- hydroxylated α-cristobalite SiO2(101) (single silanols, 4.9 OH/nm²), band of the skeletal bend at CH bonded to two C and Ru (mixed with the antisymmetric Ru-C stretch of CH bonded to two C and Ru; one mode per cell) at the reacting site after the step O-H* + Ru(EtCp)(dmpd) → O-Ru(EtCp)* + Hdmpd (dmpd = 2,4-dimethylpentadienyl), simulation cell of 1.6 nm²: r2SCAN+rVV10 (remark: the product may have lower forms) contribution of the assigned motion to the band 51 %
- adsorbate-free Si(100) with tilted dimers in a p(2×2) arrangement, band of the rock of CH3 bonded to C (mixed with the C-C stretch of CH3 bonded to C; rock of CH3 bonded to N; the 2nd highest in wavenumber of 4 such; 5 modes per cell) at the reacting site after the step Hf(NEtMe)4 → Hf(NEtMe)3* + NEtMe*, simulation cell of 1.2 nm²: r2SCAN+rVV10 (remark: the product may have lower forms) contribution of the assigned motion to the band 39 %
- (0001) surface of β-Si3N4 bearing 6.0 NH2 and 6.0 NH per square nanometer, band of the torsion of CH3 bonded to N (mixed with the rock of CH3 bonded to N; the higher in wavenumber of 2 such; 2 modes per cell) at the reacting site after the step N-H* + HfCp(NMe2)3 → N-Hf(C5H5)(NMe2)2* + HNMe2, simulation cell of 1.5 nm²: r2SCAN+rVV10 (remark: the product may have lower forms; less sure, as it couples to atoms that were held) contribution of the assigned motion to the band 51 %
- hydroxylated α-Al2O3(0001) with a bridging OH density of 15.3 nm⁻², band of the antisymmetric Mo-F stretch of F bonded to Mo (mixed with the Mo-O stretch of OH bonded to Mo; bend of OH bonded to two Al; the higher in wavenumber of 2 such; one mode per cell) at the reacting site after the step O-MoF5* + H2O → O-MoF4(OH)* + HF (earlier: MoF6 binds at O-H and loses F as HF), simulation cell of 1.4 nm²: r2SCAN+rVV10 (remark: the product may have lower forms; less sure, as it couples to atoms that were held) contribution of the assigned motion to the band 50 %